r2SCAN gives orthorhombic U3Pd2Ga9 (space group Immm, orthorhombic) (no spin) a cell volume per atom of 18 Å³ per atom.
r2SCAN predicts that tetragonal NbMo2Si6 (space group I4/mmm, tetragonal) (no spin) has a bulk modulus of 205 GPa.
r2SCAN predicts that tetragonal Ba2CuAlS4 (space group I-4, tetragonal) has a clamped-ion permittivity ε_∞ computed with the r2SCAN functional of 5.57.
PBE predicts that rhombohedral Fe6Co3Sn7 (space group R-3m, rhombohedral) has a largest atom-resolved magnetic moment of 2.07 μB, a volume magnetization μ_0M of 0.00 T, a magnitude of the spin polarization at the Fermi level of 0.0 % and an energy of the lowest non-ferromagnetic order relative to the ferromagnetic state of -20 meV per magnetic atom.
r2SCAN+rVV10 gives tetragonal La3SbSe3 (space group P4/nmm, tetragonal) a cell volume per atom of 28 Å³ per atom.
BEEF-vdW gives monoclinic LiAgBa2Br6 (space group C2/m, monoclinic) a cell volume per atom of 32 Å³ per atom.
r2SCAN predicts that monoclinic Ho4MnS7 (space group Cm, monoclinic) has a ΔE_f of -2.2 eV per atom.
r2SCAN+U+rVV10 gives NaMnTiI6 (space group P312) a cell volume per atom of 35 Å³ per atom.
r2SCAN+rVV10 predicts that Cs2ThCl6 (space group Cmcm) has a ρ of 4.25 g/cc and an atomisation energy per atom of 4.33 eV per atom.
r2SCAN+rVV10 predicts that rhombohedral Zn4TlAs3 (space group R-3m, rhombohedral) has a cell volume per atom of 21 Å³ per atom.
r2SCAN+U predicts that MnFe2O6 (space group P312) has a largest atom-resolved magnetic moment of 4.00 μB, a volume magnetization μ_0M of 0.14 T and an energy of the lowest non-ferromagnetic order relative to the ferromagnetic state of -51 meV per magnetic atom.
HSE06 predicts that cubic potassium hexachlorotellurate has a computed direct band gap of 3.47 eV.
r2SCAN+rVV10 predicts that monoclinic Sb2Te2S (space group Pm, monoclinic) has a cell volume per atom of 31 Å³ per atom.
r2SCAN gives hexagonal LuPtIn (space group P-62m, hexagonal) (no spin) a ρ of 12.93 g/cc, an atomisation energy per atom of 5.22 eV per atom and a total DOS at the Fermi energy of 0.67 per eV per atom.
PBE predicts that Zn2(NH3)H(BH4)2(NH2) (space group Cm) has a magnetic moment per atom of 0.0 μB/atom.
r2SCAN gives NaAlS2 (space group I-42d) a clamped-ion permittivity ε_∞ computed with the r2SCAN functional of 3.75.